PBEsol gives Sc8TeS3 (I4mm) a volume of 21.1 Å³ per atom.